DFT results

Task: estimate the DFT-PBE result for LaYCo4P4 in C2/m (+1% biaxial strain in the (001) plane).
Answer: distance from Co to its farthest first-shell neighbor 2.292 Å and out-of-plane strain normal to (001) -0.460 %

Task: estimate the DFT-PBEsol result for RuCo3Si8 in C2/m (at 1.5 GPa).
Answer: distance from Co to its farthest first-shell neighbor 2.326 Å and ΔV/V -0.739 %

Q: What does DFT-PBEsol give for FeCoNi in Imm2, No. 44 ([100] axis strained uniaxially by -1%)?
A: The distance from Co to its farthest first-shell neighbor is 2.496 Å and the average transverse strain is 0.305 %.

Q: What does DFT-PBE give for IrCo2 in C2/c, No. 15 ((001) in-plane biaxial strain of -1.5%)?
A: The distance from Co to its farthest first-shell neighbor is 2.581 Å and the out-of-plane strain normal to (001) is 0.851 %.

Q: What does DFT-PBE give for Co3NiSi8 in Pmmm, No. 47 ([001] axis strained uniaxially by +2%)?
A: The distance from Co to its farthest first-shell neighbor is 2.348 Å and the average transverse strain is -0.631 %.

Task: estimate the DFT-PBE result for CoNi3B2 in Fmm2, No. 42 ([001] axis strained uniaxially by -3%).
Answer: distance from Co to its farthest first-shell neighbor 2.720 Å and average transverse strain 0.931 %

Task: estimate the DFT-PBEsol result for CoSb2 in Pnnm, No. 58 ((010) in-plane biaxial strain of -2%).
Answer: distance from Co to its farthest first-shell neighbor 2.508 Å and out-of-plane strain normal to (010) 0.871 %

Q: What does DFT-PBEsol give for MnCoPt2 in Pmmm, No. 47?
A: The distance from Co to its farthest first-shell neighbor is 2.700 Å.